Calculated properties

HSE06 gives a (001) slab of Mn<sub>2</sub>Pt<sub>6</sub>Ni (Fmmm) (17.4 Å thick film) (remark: not the ground state; doubtful: it includes the strain energy of another functional's geometry) a surface energy of 1.87 J/m2.
PET-OMat-S+D3(BJ) (machine-learned potential) gives a (100) slab of AgZnPS<sub>4</sub> (I-4) (5.7 Å thick film) a surface energy of 0.43 J/m2.
r²SCAN gives a (110) slab of FeCu<sub>8</sub> (I4/mmm) (10.7 Å thick film) (remark: not the ground state) a surface energy of 1.66 J/m2.
LDA predicts that the (11-20) surface of Mg2Zn3Se2Te3 (R3m) (8.5 Å film) (remark: doubtful: it includes the strain energy of another functional's geometry) has a surface energy of 0.45 J/m2.
vdW-DF-cx gives a (11-20) slab of Al<sub>3</sub>BN<sub>2</sub>P<sub>2</sub> (P3m1) (4.9 Å thick film) (remark: doubtful: it includes the strain energy of another functional's geometry) a surface energy of 1.22 J/m2.
r2SCAN+SOC predicts that a (11-20) slab of titanium(II) selenide (TiSe) (P-6m2) (11.8 Å thick film) (remark: doubtful: it includes the strain energy of another functional's geometry) has a surface energy of 1.27 J/m2.
r2SCAN+D3(BJ)+SOC gives a (001) slab of ZnSb<sub>2</sub> (P2<sub>1</sub>/c) (12.9 Å thick film) (remark: doubtful: it includes the strain energy of another functional's geometry) a surface energy of 0.62 J/m2.
PBEsol predicts that a (101) slab of SnGeSe<sub>4</sub> (P-42c) (10.1 Å thick film) has a surface energy of 0.19 J/m2.
GAM predicts that a (100) slab of Au<sub>2</sub>Ag<sub>3</sub>Zn<sub>6</sub> (C2/m) (6.2 Å thick film) (remark: doubtful: it includes the strain energy of another functional's geometry) has a surface energy of 0.58 J/m2.
PBEsol gives a (100) slab of Zr<sub>2</sub>AuAg (I4/mmm) (6.3 Å thick film) a surface energy of 1.60 J/m2.
PET-OMat-S (machine-learned potential) predicts that a (11-20) slab of YNiCuZn (R3m) (8.3 Å thick film) has a surface energy of 1.32 J/m2.
r²SCAN gives a (101) slab of Fe<sub>6</sub>Co (I4/mmm) (8.3 Å thick film) a surface energy of 2.64 J/m2.
MACE-MPA-0 (machine-learned potential) gives a (101) slab of Hf<sub>2</sub>NiZnN (P4/nmm) (13.0 Å thick film) a surface energy of 1.56 J/m2.
EAM (force field) predicts that a (100) slab of Co<sub>2</sub>Cu<sub>5</sub> (C2/m) (4.1 Å thick film) has a surface energy of 1.81 J/m2.
r²SCAN predicts that the (010) surface of Sc4ZrN5 (Immm) (4.5 Å film) has a surface energy of 1.49 J/m2.
BEEF-vdW predicts that a (001) slab of NiCu<sub>2</sub>Sn<sub>4</sub> (C2/m) (10.3 Å thick film) (remark: doubtful: it includes the strain energy of another functional's geometry) has a surface energy of 0.58 J/m2.